DFT results

formula & symmetry & system & functional & remark & result \\
\hline
gaseous VO⁺ & - & triplet, cation of: vanadium monoxide & ωB97M-V//ωB97X-D3(BJ) & the singlet is spin-contaminated, so the true gap is probably about twice this & electronic energy of the singlet relative to the triplet 0.45 eV \\
otherwise H-covered Si(001)-2×1 & - & reaction Si2H6(g) → SiH3* + SiH3* (dissociative adsorption) at neighbouring atoms of two dimers in one row (bare Si and bare Si), 2.36 nm² cell & transition-state theory on r2SCAN+rVV10 & this method missed its lab check on barriers & log10 of the rate of crossing the barrier in s⁻¹ (from the gas at 1 Torr, per free site, 400 °C) 2.1; log10 of the rate of crossing the barrier in s⁻¹ (from the gas at 1 Torr, per free site, 600 °C) 2.1; log10 of the rate of crossing the barrier in s⁻¹ (from the gas at 1 Torr, per free site, 800 °C) 2.1; log10 of the rate of crossing the barrier in s⁻¹ (from the gas at 1 Torr, per free site, 1000 °C) 2.2; log10 of the rate constant of crossing the barrier in s⁻¹ (from the adsorbed state, 400 °C) 9.5; log10 of the rate constant of crossing the barrier in s⁻¹ (from the adsorbed state, 600 °C) 10.0 \\
dried amorphous SiO$_2$ surface with strained, exposed Si and a free OH density of 1.4 nm⁻² & - & N atom (bonded to 2 C and Si, and to Si of the surface) of intact adsorbed SiMe3(NEt2), surface coverage 0.69 nm⁻² & r2SCAN+rVV10 & one small patch, and a learned potential made the glass; the surface is metastable, as it has a lower form & bond length N-C 1.52 Å; bond length N-Si 1.87 Å; bond length N-Si (to the surface) 2.00 Å; height above the adsorbate-free surface's top heavy atom 0.5 Å \\
the reaction Ir(Me-amd)(CO)2* → Ir(Me-amd)(CO)* + CO* on Si-terminated IrSi(011) (axes b < a < c) & - & Me-amd: N,N'-dimethylacetamidinate & RPBE//rev-vdW-DF2 & this method puts whole depositions too far uphill & reaction energy (each species adsorbed separately) -0.46 eV \\
a-Ga-Zn-O (cation ratio Ga:Zn = 2:1) & - & metal with the most spin at interstitial H (charge 0; with a neutral H atom or a hole on O) & HSE06 on r2SCAN geometries & a learned potential made the glass; the isotropic part lacks core polarization; such forms are almost never the stable ones; some sites aren't minima in HSE06 & isotropic ⁶⁷Zn hyperfine coupling (mean over 4 sites where that is Zn) -60.0 MHz; isotropic ⁶⁷Zn hyperfine coupling (lowest of 4 sites where that is Zn) -78.0 MHz; isotropic ⁶⁷Zn hyperfine coupling (highest of 4 sites where that is Zn) -42.0 MHz; scatter (1σ) of the isotropic ⁶⁷Zn hyperfine coupling (over 4 sites where that is Zn) 20 MHz \\
bare Cu(111) & - & reaction HfCp(NMe2)3 → C11H22HfN3* + H* (by C-H scission; HfCp(NMe2)3 = (cyclopentadienyl)tris(dimethylamido)hafnium) at a full inhibitor layer of iodoethane (bound by EtI → C2H5* + I*; 2.7 per nm²), 1.48 nm² cell, gas at 10 Pa & transition-state theory on r2SCAN+rVV10 & not checked against measurements; a product has no bond to the surface, and might desorb; an unconfirmed saddle; assumes that the H is carried off; the inhibitors move aside, over an unknown barrier; with estimated vibrations & log10 of the net rate per site in s⁻¹, ignoring competing reactions (150 °C) -2.3; log10 of the net rate per site in s⁻¹, ignoring competing reactions (250 °C) -2.3; log10 of the net rate per site in s⁻¹, ignoring competing reactions (350 °C) -2.4 \\
the reaction Rh(acac)* + O* → Rh* + CH3C(O)2CHC(CH3)O* on Rh(111) & - & acac: acetylacetonate & rev-vdW-DF2 & this method missed its lab check; the saddle is only one stage's, and another may be higher; DFT didn't follow the whole path & activation barrier from the separately adsorbed reactants 1.37 eV \\
zinc-blende GeSi & F-43m & Ba on Si's site & DD-RSH-CAM & not converged with the cell's size; a charge may not be stable & zero phonon line (hole capture at charge -1) 0.65 eV \\
CaO (100) surface, no adsorbates & - & reaction Ca* + SiCl4(g) → [1 Si in Ca's place, with 2 Cl adsorbed]* + CaCl2(g) at a top Ca atom (originally bonded to 5 O), in-plane supercell area: 1.37 nm2 & ωB97M-V//r2SCAN+rVV10 & not checked against measurements & reaction energy of the conversion -2.97 eV \\
scission of surface-bound Ir(CH$_2$CHCH$_2$)$_2$(CH$_2$CCH$_2$) into surface-bound Ir(CH$_2$CHCH$_2$)$_2$ and CH$_2$CCH$_2$ on Ir(111) & - & - & harmonic transition-state theory on rev-vdW-DF2 & this method missed its lab check on barriers; only an estimate, as no saddle converged; further bonds break past the saddle & log10 of the forward rate constant in s⁻¹ (200 °C) 12.2; log10 of the forward rate constant in s⁻¹ (300 °C) 12.3; log10 of the forward rate constant in s⁻¹ (400 °C) 12.4; log10 of the backward rate constant in s⁻¹ (300 °C, per site at unit coverages) 9.1 \\
gas-phase electron-impact dissociative ionization OsS + e⁻ → Os⁺ + S + 2e⁻ & - & - & CCSD(T)//ωB97X-D3(BJ) & not checked against measurements; a large triples correction; includes a large, rough spin-orbit shift & thermochemical threshold energy at 0 K 12.23 eV \\
AlHMe2 adsorbed on bare NiSi(010), in the setting Pnma, whose b is the shortest axis & - & molecularly adsorbed at 0.89 per nm² & r2SCAN+rVV10 & partly dissociated, with a bond stretched by over 18%; the thin slab distorts; the surface is metastable, as it has a lower form; at best metastable, as a reacted form is lower in r2SCAN+rVV10 & shortest bond from adsorbate Al to surface Si 2.49 Å; shortest bond from adsorbate H to surface Si 1.55 Å; largest change in Al-H bond length on adsorption 0.320 Å; largest change in Al-C bond length on adsorption 0.012 Å \\
a-Al$_2$O$_3$ (7.2 OH/nm²) & - & reaction [C6H6N]* + Mo(NtBu)2(NMe2)2 → NMe2* + [C6H6N]Mo(NtBu)2(NMe2) (Mo(NtBu)2(NMe2)2 = bis(tert-butylimido)bis(dimethylamido)molybdenum) at a full inhibitor layer of aniline (bound by aniline + OH* → C6H6N* + H2O; 4.5 per nm²), supercell area 1.11 nm², p$_{gas}$ = 10 Pa & transition-state theory on optB88-vdW//r2SCAN+rVV10 & not checked against measurements; a higher saddle may lie on the way; a surface atom is drawn up, over an unknown barrier; an inhibitor lifts off the surface, over an unknown barrier; from a constrained structure, not a true saddle; includes a rearrangement of the surface; one patch of a glass that a learned potential made; the slab has a lower form; the top may be a constrained point on the way into the layer; with estimated vibrations & log10 of the reaction probability per collision (250 °C) -34.0 \\
bare Ru(0001) & - & reaction [C7H5O]* + Ru(tmm)(CO)3 → [C7H5O]Ru(tmm)(CO)2* + CO (Ru(tmm)(CO)3 = tricarbonyl(trimethylenemethane)ruthenium) at a full inhibitor layer of benzaldehyde (bound by benzaldehyde → C7H5O* + ½ H2; 2.5 per nm²), less one molecule per cell,, 1.57 nm² cell & optB88-vdW//r2SCAN+rVV10 & not checked against measurements & transition-state energy (relative to the separated reactants) 0.81 eV; activation barrier (from the adsorbed state) 1.68 eV; reaction energy (from the separated reactants to the adsorbed products) -1.04 eV; reaction energy (from the separated reactants to the separated products) 0.72 eV \\
gas-phase EI fragmentation C$_5$F$_{10}$O + e⁻ → [CF$_3$CFC(O)CF$_3$]⁺ (rearrangement ion) + CF$_3$ + 2e⁻ & - & parent molecule: perfluoro(3-methyl-2-butanone) & B2GP-PLYP-D3(BJ)//ωB97X-D3(BJ) & this method's mean absolute error is over its lab check's limit & thermochemical threshold energy at 0 K 13.42 eV \\
Ge(110), with one H on each top Ge atom & - & etch step (*Ge)(*GeH)2GeH + HBr(g) → (*Ge)(*GeH)GeHBr + *GeH2 (HBr breaking the Ge-Ge chain bond), 1.36 nm² cell & RPBE//r2SCAN+rVV10 & not checked against measurements & adsorption energy before reaction (negative if bound) 0.04 eV; reaction energy (from the separated reactants to the product) 0.85 eV \\
the reaction SiH4* → SiH3* + H* on Si-terminated C54-TiSi2(111) precovered with 17.6 Ti per nm² & - & 1.36 nm² cell & harmonic transition-state theory on RPBE//rev-vdW-DF2 & the program warned about an electronic state; the saddle is mainly another motion than the bond's breaking & log10 of the reaction probability per collision from the gas (300 °C) -2.6 \\
GaAs & F-43m & under a constant hydrostatic pressure of 8 GPa, in tension along [111], other stresses relaxed, stress and strain counted from the hydrostatic state & DFT-r2SCAN & - & volume change (at 25% tensile strain) 18.0 % \\
aqueous cleavage of the Si-Si bond of SiH3-SiH3 (a cluster model of silicon) by OH⁻ with N(CH3)4⁺ & - & 3 additional explicit water molecules, 1 M preassociated etchant, associative pathway & ωB97M-V/C-PCM//B3LYP-D4 & this method missed its lab check & Gibbs energy of the reactant complex relative to the separated reactants (25 °C) 27.9 kJ/mol; Gibbs energy of the first transition state relative to the separated reactants (Si-O forms, 25 °C) 36.5 kJ/mol; Gibbs energy of the first intermediate relative to the separated reactants (adduct, 25 °C) 17.9 kJ/mol; Gibbs energy of the second transition state relative to the separated reactants (Si-Si breaks, 25 °C) 22.6 kJ/mol; Gibbs energy of the second intermediate relative to the separated reactants (with the bond broken and a new group on the center, 25 °C) 5.3 kJ/mol; Gibbs energy of the third transition state relative to the separated reactants (H transfer, 25 °C) 7.7 kJ/mol \\
Nb$_7$P$_4$ & C2/m & structure optimized with r2SCAN, axes chosen so that a > c > b & DFT-HSE06 & - & mean Fermi velocity 3.59 ×10⁵ m/s \\
aqueous conversion of C4H5O4⁻ (singlet, protonated at carboxyl O) to C4H5O4⁻ (singlet, closed by a hydrogen bond from an acidic OH to another of its oxygens, protonated at carboxyl O) & - & ligand, in any protonation state: succinate & PBE0-D3(BJ)/SMD//B3LYP-D4 with no outer waters & not checked against measurements & standard Gibbs energy change at 25 °C -24.5 kJ/mol \\
amorphous Si3N4 with 4.3 NH2 and 4.3 NH per nm² & - & reaction N-H* + ZrCl4 → N-ZrCl3* + HCl, 1.16 nm² cell & HSE06-D3(BJ)//r2SCAN+rVV10 & r2SCAN+rVV10 missed its lab check on barriers; an unconfirmed saddle; its edge-sharing tetrahedra may be unusually reactive; one patch of a glass that a learned potential made; the slab has a lower form & activation barrier (from the adsorbed state) 1.14 eV; transition-state energy (relative to the separated reactants) -1.22 eV \\
monoclinic HfO$_2$ & P2$_1$/c & Cu dopant on a Hf site, charge 0, spin 1/2, about C1 symmetry, nucleus: O with 3 Hf at 2.06 to 2.16 Å and 1 O at 2.35 Å, 2.35 Å from the atom with the most spin & DFT-HSE06 & a lower, rearranged state exists & principal ¹⁷O hyperfine value (smallest in size) -4.42 MHz; principal ¹⁷O hyperfine value (middle in size) -5.16 MHz; principal ¹⁷O hyperfine value (largest in size) -97.9 MHz; core-polarization part of the isotropic ¹⁷O hyperfine coupling 26.3 MHz \\
baddeleyite (ZrO$_2$) & - & H interstitial defect, charge 0, spin 1/2, about C1 symmetry, nucleus: Zr with 7 O at 2.13 to 2.26 Å and 1 H at 2.36 Å, with the most spin & DD-PBE0 on HSE06 geometries & this charge is never the stable one & net spin on the atom (in its Voronoi cell) 0.349 electrons \\